Calculated properties

According to r2SCAN on HSE06 geometries, a gallium vacancy defect in GaN (charge 0, spin 3/2, about C3v symmetry, nucleus: Ga with 4 N at 1.92 to 1.95 Å, 1.92 Å from the atom with the most spin, mean of 3 alike) (remark: the isotropic part lacks core polarization; in a test radical the isotropic part was over 25% off the all-electron value) has an isotropic hyperfine parameter a(⁶⁹Ga) of -31.0 MHz and a ⁶⁹Ga anisotropic hyperfine parameter b (A∥ = a + 2b) of 0.96 MHz.